Simulation summary

With r2SCAN+rVV10, we obtain for zincblende ZnO with 8.33% Ca cation substitution (relaxed lattice parameters and positions (zero stress), one Zn₄₄Ca₄O₄₈ SQS, no configurational averaging) (remark: not checked against measurements) an energy difference from the wurtzite phase, E − E_wurtzite of 23.8 meV per formula unit. With DFT-LDA, we obtain for zinc blende ZnO doped with Ti on 2.08% of cation sites, charge-compensated by cation vacancies on 2.08% of cation sites (relaxed lattice parameters and positions (zero stress), one Zn₄₆TiO₄₈ SQS, no configurational averaging) (remark: not checked against measurements) an energy difference from the wurtzite phase, E − E_wurtzite of 14.9 meV per formula unit. With r2SCAN+rVV10, we obtain for rs-GaN with 25 cation% Sc (relaxed lattice parameters and positions (zero stress), one Ga₃₆Sc₁₂N₄₈ SQS, no configurational averaging) (remark: this method missed its lab check) an energy difference from the wurtzite phase, E − E_wurtzite of 436.0 meV per formula unit. With DFT (PBEsol), we obtain for zinc blende GaN with Mg on 8.33% of the cation sites and Ti on 8.33% of the cation sites (stress-free, one quasi-random Ga40Mg4Ti4N48 cell) (remark: not checked against measurements) an energy difference from the wurtzite phase, E − E_wurtzite of 5.8 meV per formula unit.